Formula; Space group; Method; Result
PdIrBr6; C2/m, no. 12; r2SCAN+rVV10; resistivity times mean free path along worst axis 509 ×10⁻¹⁶ Ω m²
TiPt4Zn3; Pmma, no. 51; r2SCAN meta-GGA; resistivity times mean free path along worst axis 25.7 ×10⁻¹⁶ Ω m²
Tc2Ru5Ir; Amm2, no. 38; r2SCAN meta-GGA; resistivity times mean free path along worst axis 9.34 ×10⁻¹⁶ Ω m²
LuPtGe; Pnma; r2SCAN meta-GGA; resistivity times mean free path along worst axis 28.5 ×10⁻¹⁶ Ω m²
Mn2MoAl; P4/mmm, no. 123; r2SCAN meta-GGA; "resistivity times mean free path along worst axis 14.5 ×10⁻¹⁶ Ω m²; spin polarisation of current 31 %"
SrAl2Sn2; I4/mmm, no. 139; r2SCAN meta-GGA; resistivity times mean free path along worst axis 75.0 ×10⁻¹⁶ Ω m²
La2Ni2Zn; Immm, no. 71; r2SCAN meta-GGA; resistivity times mean free path along worst axis 25.0 ×10⁻¹⁶ Ω m²
Ag3Au3In; P63/m; r2SCAN meta-GGA; resistivity times mean free path along worst axis 16.4 ×10⁻¹⁶ Ω m²